First-principles data

Task: estimate the r2SCAN molecular dynamics result for the recoil ejection of HCl from the surface of initially bare α-quartz SiO2(0001), closed by siloxane bridges, then modified (added HCl: 7.0 per nm²) (kick along the outward normal to the group HCl as a whole, which has no covalent bonds to the surface and whose Cl is outermost, 1.44 nm² cell at 0 K) (remark: not checked against measurements; may be off, as the trajectory didn't conserve energy well).
Answer: outward kinetic energy left to the ClH(ClH)2 once it has escaped (estimated after a recoil of 0.1972 eV) 0.01 eV